Simulation summary

When the reaction H(surface) + 1/2 Br2(g) → Br(surface) + 1/2 H2(g) on 4H-SiC(0001), with one H on each top Si atom, after replacing 12.2 H per nm² by Br (0.98 nm² cell) is calculated with RPBE//r2SCAN+rVV10 (remark: r2SCAN+rVV10 missed its lab check on metals; a rebuilt layer, which a real surface needn't reach; on the hexagonally stacked one of this polytype's two terraces), the average reaction energy from zero to this coverage is 0.20 eV.
We ran rev-vdW-DF2//r2SCAN+rVV10 on the reaction O(surface) + Br2(g) → 2 Br(surface) + 1/2 O2(g) on initially clean α-Al2O3(1-102) surface with 1.6 O atoms per nm² each replaced by 2 Br (surface unit cell of 1.22 nm²) (remark: not checked against measurements; a rebuilt layer, which a real surface needn't reach) and found that its average reaction energy from zero to this coverage is 0.33 eV.